{"compound": "YZr3Al8", "space_group": "P3m1", "method": "PBEsol", "compression modulus [GPa]": 109}
{"compound": "TiNb3C3", "space_group": "R3m", "method": "MACE-MPA-0 (machine-learned potential)", "remark": "doubtful: the cell is unstable against strain in DFT", "compression modulus [GPa]": 204}
{"compound": "Ni8CuAu", "space_group": "C2/m", "method": "r²SCAN", "compression modulus [GPa]": 199}
{"compound": "MgTi4InN2", "space_group": "P-6m2", "method": "SevenNet-0 (machine-learned potential)", "compression modulus [GPa]": 103}
{"compound": "YZnPS", "space_group": "R-3m", "method": "rVV10", "compression modulus [GPa]": 45}
{"compound": "IrPd5", "space_group": "P-6m2", "method": "PBEsol", "compression modulus [GPa]": 227}
{"compound": "Fe3Co5", "space_group": "P3m1", "method": "MEAM (force field)", "compression modulus [GPa]": 198}
{"compound": "Ta2Mo3", "space_group": "R-3m", "method": "EAM (force field)", "compression modulus [GPa]": 231}
{"compound": "Pt5Ni7", "space_group": "C2/m", "method": "SevenNet-0 (machine-learned potential)", "compression modulus [GPa]": 254}
{"compound": "V2WFe", "space_group": "Fm-3m", "method": "MACE-MPA-0 (machine-learned potential)", "compression modulus [GPa]": 268}
{"compound": "AuCu2Sn3", "space_group": "R-3", "method": "PET-OMat-S (machine-learned potential)", "compression modulus [GPa]": 78}
{"compound": "Hf3Ir3Co3AlIn2", "space_group": "Imm2", "method": "PBEsol", "compression modulus [GPa]": 196}
{"compound": "La3CoGa3Sn2", "space_group": "P-62m", "method": "PET-OMat-S (machine-learned potential)", "compression modulus [GPa]": 61}
{"compound": "V3Ru4Zn", "space_group": "R-3m", "method": "PBEsol", "compression modulus [GPa]": 266}
{"compound": "chalcopyrite zinc germanium arsenide", "method": "PET-MAD-S 1.6 (machine-learned potential)", "compression modulus [GPa]": 65}
{"compound": "Cu3Ag4AuAl", "space_group": "Cm", "method": "EAM (force field)", "compression modulus [GPa]": 127}